According to transition-state theory on rev-vdW-DF2//r²SCAN+rVV10, Mo(CO)6 adsorbed on a full inhibitor layer of CF3COOH (bound by CF3COOH + OH* → C2O2F3* + H2O; 3.4 per nm²) on OH-terminated amorphous SiO₂ (4.1 OH nm⁻²) (surface cell area 1.45 nm², p = 10 Pa) (remark: not checked against measurements; one patch of a glass that a learned potential made; the slab has a lower form; with estimated vibrations) has a log10 of the equilibrium site occupancy (fraction of sites) by the intact molecule at 250 °C, neglecting reactions of -9.1.

According to transition-state theory on ωB97M-V//r²SCAN+rVV10, tricarbonyl(trimethylenemethane)ruthenium adsorbed on a full inhibitor layer of CF3COOH (bound by CF3COOH + NH2* → C2O2F3* + NH3; 3.4 per nm²) on non-crystalline Si₃N₄ with 4.3 surface NH₂ and 4.3 surface NH per square nanometer (surface cell area 1.16 nm², p = 10 Pa) (remark: not checked against measurements; one patch of a glass that a learned potential made; the slab has a lower form; with estimated vibrations) has a log10 of the equilibrium site occupancy (fraction of sites) by the intact molecule at 250 °C, neglecting reactions of -8.8.

At the transition-state theory on rev-vdW-DF2//r²SCAN+rVV10 level, bis(2,4-dimethylpentadienyl)ruthenium adsorbed on a full inhibitor layer of acetic acid (bound by AcOH → C2H3O2* + ½ H2; 7.6 per nm²), less one molecule per cell, on bare Ru(0001) (1.57 nm² cell, gas at 10 Pa) (remark: not checked against measurements; with estimated vibrations) shows a log10 of the equilibrium site occupancy (fraction of sites) by the intact molecule at 250 °C, neglecting reactions of -11.2.

At the transition-state theory on rev-vdW-DF2//r²SCAN+rVV10 level, tricarbonyl(cycloheptatriene)molybdenum adsorbed on a full inhibitor layer of bis(dimethylamino)dimethylsilane (bound by SiMe2(NMe2)2 → SiC4H12N* + C2H6N*; 1.3 per nm²), less one molecule per cell, on clean W(110) surface (surface cell area 1.48 nm², p = 10 Pa) (remark: not checked against measurements; the adsorbed molecule has taken so much charge that it has all but reacted; with estimated vibrations) shows a log10 of the equilibrium site occupancy (fraction of sites) by the intact molecule at 250 °C, neglecting reactions of 0.0.